Simulation summary

With rev-vdW-DF2, we obtain for the bond-breaking step N2H4* → NH2NH* + H* on fluorine-precovered iridium (111), 13.6 F nm⁻² (A = 1.03 nm²) a N-H distance in the transition state (breaking bond) of 1.62 Å, a magnitude of the transition state's imaginary frequency (rigid slab) of 753 cm-1, a net Bader charge on the adsorbate in the transition state of 0.53 e and a zero-point correction to the forward barrier of -0.22 eV.
With a collision-limit estimate on r2SCAN-D4//PBE0-D3(BJ) with Lindemann falloff, we obtain for the gas-phase reaction CH2CHCCH → CH2CCCH + H (remark: not checked against measurements) a log10 of an upper bound on the rate constant in s⁻¹ (300 °C, in 100 Pa of N2) of -17.4.